{"compound": "Si–C bond cleavage in the SiC or SiCO cluster model SiF₃-CH₂Si(OH)₃ by HF in aqueous solution", "system": "with 3 extra explicit water molecules and 1 M etchant, via an associative route", "method": "B3LYP-D4/C-PCM", "remark": "this method missed its lab check", "ΔG(lower → upper point) at T = 25 °C using the barrier-determining pair from ωB97M-V [kJ mol⁻¹]": 143.4}
{"compound": "H₃PO₄-mediated Hf–O bond scission in the HfO₂ model cluster Hf(OH)₃-OHf(OH)₃ in water", "system": "1 extra explicit water, etchant concentration 1 mol dm⁻³, route on which the metal binds the new group first", "method": "B3LYP-D4/C-PCM", "remark": "this method missed its lab check; the metal has fewer neighbors than in many solids, so may react far more easily than its film; the metal may hold too few waters; ωB97M-V's barriers on metals are below measured ones; forms with a further bridge, which can be much lower, were left out", "ΔG(lower → upper point) at T = 25 °C using the barrier-determining pair from ωB97M-V [kJ mol⁻¹]": 41.5}
{"compound": "reaction in which aqueous F⁻ cleaves the Si-H bond of SiH(OH)₂-H", "system": "with 3 extra explicit water molecules and 1 M etchant, via an associative route", "method": "B3LYP-D4/C-PCM", "remark": "this method missed its lab check", "ΔG(lower → upper point) at T = 25 °C using the barrier-determining pair from ωB97M-V [kJ mol⁻¹]": 92.2}
{"compound": "F⁻ attack on an YF₂(H₂O)-OY(OH)₂(H₂O) cluster representing Y₂O₃ with Y–O bond rupture in aqueous medium", "system": "explicit solvation by 3 further H2O, 1 mol dm⁻³ etchant, mechanism in which the metal first coordinates the new ligand", "method": "B3LYP-D4/C-PCM", "remark": "this method missed its lab check; the metal has fewer neighbors than in many solids, so may react far more easily than its film; the metal may hold too few waters; ωB97M-V's barriers on metals are below measured ones; forms with a further bridge, which can be much lower, were left out", "ΔG(lower → upper point) at T = 25 °C using the barrier-determining pair from ωB97M-V [kJ mol⁻¹]": 36.6}
{"compound": "HF-mediated cleavage, with H₃PO₄, of the Si–N bond in the SiO_xN_y cluster Si(OSiH₃)₂(NH₂)–NHSiH₃ in aqueous solution", "system": "extra explicit H2O: 3, etchant: 1 mol/L, preassociated, mechanism: associative", "method": "B3LYP-D4/C-PCM", "remark": "this method missed its lab check; probably overstates the barrier, as another protonated group would leave first; ωB97M-V's Si-N barriers are far below those from measured etch rates", "ΔG(lower → upper point) at T = 25 °C using the barrier-determining pair from ωB97M-V [kJ mol⁻¹]": 60.3}
{"compound": "the aqueous oxidation of the Si-Si bond of SiH2-SiH2 in the ring SiH2(SiH2)4 (a cluster model of amorphous silicon) by H2O2", "system": "3 further explicit waters, etchant at 1 mol/L, multistep oxidation", "method": "B3LYP-D4/C-PCM", "remark": "this method missed its lab check", "ΔG(lower → upper point) at T = 25 °C using the barrier-determining pair from ωB97M-V [kJ mol⁻¹]": 126.8}
{"compound": "Al-N bond breaking by OH⁻(aq) in AlN modeled as an Al(NH₂)₂(NH₃)-NHAl(NH₂)₂(NH₃) cluster", "system": "1 M etchant, +3 explicit H2O, hydrolytic cleavage", "method": "B3LYP-D4/C-PCM", "remark": "this method missed its lab check; a structure keeps a stray imaginary mode; the metal has fewer neighbors than in many solids, so may react far more easily than its film; the metal may hold too few waters; ωB97M-V's barriers on metals are below measured ones; forms with a further bridge, which can be much lower, were left out", "ΔG(lower → upper point) at T = 25 °C using the barrier-determining pair from ωB97M-V [kJ mol⁻¹]": 36.2}
{"compound": "aqueous-phase rupture of the Si–H bond of SiH₃-H by the OH⁻ anion, with the N(CH₃)₄⁺ cation", "system": "extra explicit H2O: 3, etchant: 1 mol/L, preassociated, mechanism: associative", "method": "B3LYP-D4/C-PCM", "remark": "this method missed its lab check; rough, as its top isn't a saddle", "ΔG(lower → upper point) at T = 25 °C using the barrier-determining pair from ωB97M-V [kJ mol⁻¹]": 67.2}
{"compound": "HCl-mediated Al–N bond scission in the AlN model cluster AlCl₂(H₂O)-NHAl(OH)₂(H₂O) in water", "system": "with 3 extra waters treated explicitly, 1 mol L⁻¹ preassembled etchant, metal first coordinates the incoming group", "method": "B3LYP-D4/C-PCM", "remark": "this method missed its lab check; a structure keeps a stray imaginary mode; the metal has fewer neighbors than in many solids, so may react far more easily than its film; the metal may hold too few waters; ωB97M-V's barriers on metals are below measured ones; forms with a further bridge, which can be much lower, were left out", "ΔG(lower → upper point) at T = 25 °C using the barrier-determining pair from ωB97M-V [kJ mol⁻¹]": 81.2}
{"compound": "HCl-mediated Sn–O bond scission in the SnO₂ model cluster SnF₃-OSn(OH)₃ in water", "system": "with 3 extra waters treated explicitly, 1 mol L⁻¹ preassembled etchant, metal first coordinates the incoming group", "method": "B3LYP-D4/C-PCM", "remark": "this method missed its lab check; the metal has fewer neighbors than in many solids, so may react far more easily than its film; the metal may hold too few waters; ωB97M-V's barriers on metals are below measured ones; forms with a further bridge, which can be much lower, were left out", "ΔG(lower → upper point) at T = 25 °C using the barrier-determining pair from ωB97M-V [kJ mol⁻¹]": 67.6}
{"compound": "F⁻ attack on a SiH₂(GeH₃)-GeH₃ cluster representing SiGe with Si–Ge bond rupture in aqueous medium", "system": "with 1 more explicit water and 1 M etchant, adduct-forming associative path", "method": "B3LYP-D4/C-PCM", "remark": "this method missed its lab check; with so few waters the barrier may be far off; ωB97M-V's barriers for Ge and SiGe are far above those from measured etch rates", "ΔG(lower → upper point) at T = 25 °C using the barrier-determining pair from ωB97M-V [kJ mol⁻¹]": 63.0}
{"compound": "H₃PO₄-mediated Si–O bond scission in the SiO₂ model cluster Si(OH)₃-OSiH₃ in water", "system": "with 1 more explicit water and 1 M etchant, adduct-forming associative path", "method": "B3LYP-D4/C-PCM", "remark": "this method missed its lab check", "ΔG(lower → upper point) at T = 25 °C using the barrier-determining pair from ωB97M-V [kJ mol⁻¹]": 76.2}